Calculated properties

With PBEsol, we obtain for Ca4Sn2Te7Se (space group Pm, no. 6) a formation energy of -1.0 eV per atom.
Calculations on CsNaAuBi (space group Ama2, no. 40) with GAM (remark: doubtful: it includes the strain energy of another functional's geometry) yield a formation energy of -0.2 eV per atom.
Calculations on β-mercury sulfide (+0.5% strain applied along the [001] axis) with BLYP yield a lowest optical phonon at the zone centre (negative if imaginary) of 133.4 cm⁻¹.
Calculations on SrZn3 (space group R-3m, no. 166) with r²SCAN+D4 yield a density of states within about 0.2 eV of the Fermi level of 0.446 states/eV per atom and a mean Fermi velocity of 7.099 10⁵ m/s.
Calculations on Ir4As4Te3Se (space group R3, no. 146) with PBEsol yield a mean electronic relative permittivity of 18.98 and a long-wavelength refractive index (mean over directions) of 4.357.
Calculations on Ti4IrRh (space group P4/mmm, no. 123) with MACE-MPA-0 (machine-learned potential) (remark: without LO-TO splitting) yield a highest zone-center phonon frequency of 355 cm⁻¹.
With r²SCAN, we obtain for Pt5In (space group P-62m, no. 189) (biaxially strained by -0.8% in the (0001) plane) a density of states within about 0.2 eV of the Fermi level of 1.016 states/eV per atom, an energy relative to the unstrained cell of 1.925 meV/atom and a mean in-plane stress, positive in tension of -2.353 GPa.
With PBEsol, we obtain for Nb5Pb3 (space group Cmmm, no. 65) a lowest optical phonon at the zone centre (negative if imaginary) of 51.75 cm⁻¹.
Calculations on Pd4GeSi (space group P4mm, no. 99) with PET-OMat-S (machine-learned potential) yield a shear modulus (Hill average) of 37.27 GPa, a Young's modulus (Hill average) of 103.4 GPa, an elastic constant C11 of 179.7 GPa, an elastic constant C12 of 147.6 GPa, an elastic constant C13 of 113.8 GPa and an elastic constant C33 of 273.3 GPa.
With SevenNet-l3i5 (machine-learned potential), we obtain for MnCuP4 (space group P2/m) a formation energy of -0.3 eV per atom.
With LDA, we obtain for Ta2Nb2VN5 (space group P-6m2, no. 187) a calculated band gap of 0.0 eV.
Calculations on strontium orthosilicate (Sr2SiO4) (space group I4/mmm, no. 139) with AM05 yield a volume of 12 Å³ per atom.
With B3PW91, we obtain for MgZnSe2 (space group Pmn2_1, no. 31) (using the MgCdSe2 cell parameters) a calculated smallest direct gap of 2.318 eV.
Calculations on Au2Tl2I3Br5 (space group P1, no. 1) (+3% biaxial strain parallel to (001), zero out-of-plane strain) with r²SCAN+rVV10 yield a lowest optical phonon at the zone centre (negative if imaginary) of 22.57 cm⁻¹.
Calculations on KAuCdS2 (space group P2/c, no. 13) with LDA yield a formation energy of -0.7 eV per atom.
With HISS, we obtain for Cs2NaNbSe4 (space group I-42m) a calculated smallest direct gap of 2.977 eV and a hole mass (harmonic mean over directions) of 1.294 m_e.
With PBEsol+DMFT, we obtain for TaCo2Al (space group Fm-3m) (-0.75% biaxial strain in the (001) plane) a largest lasting moment of a d shell in the paramagnet of 0.488 μB, a largest instantaneous moment of a d shell of 1.455 μB and a mass enhancement of the quasiparticles of 1.873.
As measured, unstrained Cu2CdSiS4 (orthorhombic, Pmn21) has a band gap of 2.45 eV. With GLLB-SC, we obtain for wurtz-stannite Cu2CdSiS4 (+0.75% strain applied along the [010] axis) a calculated smallest direct gap of 2.624 eV.
Calculations on silver aluminum sulfide (AgAlS2) (space group P3m1, no. 156) (+3% biaxial strain parallel to (0001), zero out-of-plane strain) with PBEsol (remark: without LO-TO splitting) yield a highest zone-center phonon frequency of 412 cm⁻¹.
With PBE0, we obtain for CaZrSi2O7 (space group C2) a calculated smallest direct gap of 7.371 eV.
With SevenNet-l3i5 (machine-learned potential), we obtain for AuAlS2 (space group I-42d) (remark: without LO-TO splitting) a highest zone-center phonon frequency of 405 cm⁻¹.
With PET-MAD-S 1.6 (machine-learned potential), we obtain for SnGeSi3 (space group R3m, no. 160) a shear modulus (Hill average) of 39.89 GPa, a Young's modulus (Hill average) of 100.7 GPa, an elastic constant C11 of 127.3 GPa, an elastic constant C12 of 43.89 GPa, an elastic constant C13 of 36.16 GPa and an elastic constant C33 of 147.1 GPa.
With SCAN, we obtain for Hf2Ta3NbC6 (space group P-3m1, no. 164) a density of states within about 0.4 eV of the Fermi level of 0.277 states/eV per atom.
With HSE06, we obtain for Mg4HgTe5 (space group R3m, no. 160) a volume of 34 Å³ per atom.